First-principles data

HSE06+D3(BJ) gives a neutral Te vacancy (site 3 of 4) in Zr2TaNbTe8 in P-3m1 (36-atom cell, from the pure elements) (remark: doubtful: it includes the strain energy of another functional's geometry) an energy of formation of 3.19 eV.
DFT-PBEsol predicts that a neutral Sb vacancy (next to 1 Al and 3 In) in InAl2AsSb2 in P1 (48-atom cell, from the pure elements) (remark: doubtful) has an energy of formation of 1.58 eV.
DFT-HSE06 predicts that La6IrRhO14 in C2/m (remark: doubtful) has a V/N of 14.4 Å3/atom.
rev-vdW-DF2 gives a neutral Pd-on-Y antisite in Y2PdGe2 in P4/mbm (30-atom cell) an electronic DOS in a window of about ±0.4 eV centered on the Fermi energy of 0.561 states/eV per atom.
DFT-r2SCAN gives NiWP2 in P63/mmc a V/N of 13.4 Å3/atom.
HLE17 gives the (010) surface of CaAuBiSe3 in P21/m (8.1 Å film) an ionization potential (IP) of 6.16 eV.
MGGAC gives MgPt2Al in P4/mmm an electronic DOS in a window of about ±0.4 eV centered on the Fermi energy of 0.270 states/eV per atom.
SevenNet-0+D3(BJ) (machine-learned potential) gives HfP2O6ClF in P3m1 a bulk modulus of 33 GPa.